[r²SCAN] amorphous indium gallium oxide with an atomic In:Ga ratio of 3:1, 108 O atoms, quenched sample no. 3, free of defects (remark: not checked against measurements; a learned potential made the glass): width (standard deviation) of the distribution of initial-state 1s shifts over oxygen atoms = 0.33 eV, initial-state min(E_B) − ⟨E_B⟩ for O 1s = -0.99 eV, ΔBE_max(O 1s) (initial-state approximation, referenced to the site average) = 0.73 eV
[r²SCAN] a-InGaZnO4 cooled at a rate of 270 × 10¹² K/s, 96 O atoms, quenched sample no. 3, free of defects (remark: not checked against measurements; a learned potential made the glass): width (standard deviation) of the distribution of initial-state 1s shifts over oxygen atoms = 0.42 eV, initial-state min(E_B) − ⟨E_B⟩ for O 1s = -1.25 eV, ΔBE_max(O 1s) (initial-state approximation, referenced to the site average) = 1.00 eV